Simulation summary

Formula & Symmetry & Theory & O$_{2}$ mass uptake (step 1) [%] \\
\hline
sodium gallium selenide NaGaSe$_{2}$ & I4/mcm & r²SCAN+rVV10 & 6.8 \\
yttrium scandium sulfide YScS$_{3}$ & Pnma & r²SCAN & 7.0 \\